Simulation summary

- Be2SeS [#122], positive charge carriers (holes): HSE06 + spin-orbit coupling maximum power factor per unit relaxation time (PF/τ) at room temperature 9.5 ×10¹⁰ W/(m K² s), maximum power factor per unit relaxation time (PF/τ) at 600 K 35 ×10¹⁰ W/(m K² s), maximum power factor per unit relaxation time (PF/τ) at 900 K 68 ×10¹⁰ W/(m K² s)
- Ag2ZnSnTeS3 [#8], n-type carriers: r2SCAN + spin-orbit coupling (remark: The undoped crystal's own electrons and holes change the coefficient by 10 μV/K or more up to 10¹⁸ per cm³ at 600 K and up to 10¹⁹ at 900 K, and the second set's often at heavier doping and lower temperature too. Those values hang on the gap, and on giving electrons and holes the same relaxation time. r2SCAN usually makes a gap too narrow. HSE06 gives these bands a gap of 0.89 eV) maximum power factor per unit relaxation time (PF/τ) at room temperature 2.6 ×10¹⁰ W/(m K² s), maximum power factor per unit relaxation time (PF/τ) at 600 K 9.3 ×10¹⁰ W/(m K² s), maximum power factor per unit relaxation time (PF/τ) at 900 K 19 ×10¹⁰ W/(m K² s)
- Lu2(CN2)3 [R-3c], holes: HSE06 + spin-orbit coupling maximum power factor per unit relaxation time (PF/τ) at room temperature 29 ×10¹⁰ W/(m K² s), maximum power factor per unit relaxation time (PF/τ) at 600 K 40 ×10¹⁰ W/(m K² s), maximum power factor per unit relaxation time (PF/τ) at 900 K 41 ×10¹⁰ W/(m K² s)
- GeF2 [#19], n-type carriers: r2SCAN + spin-orbit coupling maximum power factor per unit relaxation time (PF/τ) at room temperature 9.9 ×10¹⁰ W/(m K² s), maximum power factor per unit relaxation time (PF/τ) at 600 K 33 ×10¹⁰ W/(m K² s), maximum power factor per unit relaxation time (PF/τ) at 900 K 54 ×10¹⁰ W/(m K² s)